First-principles data

HSE06 gives a fluorine-for-sulfur substitution in olivine-type Mg₂SiS₄ (4c site (0.41, 0.25, 0.26)) a transition level above valence band (+1/-1) of 2.77 eV and a transition level below conduction band (+1/-1) of 1.26 eV.

HSE06 gives a statistically disordered mixed crystal of Sc₂Te₁.₈₇₅S₁.₁₂₅ [Fddd] a calculated band gap with spin-orbit coupling of 0.61 eV, a calculated gap bowing of 1.19 eV and a bowing with spin-orbit coupling of 1.27 eV.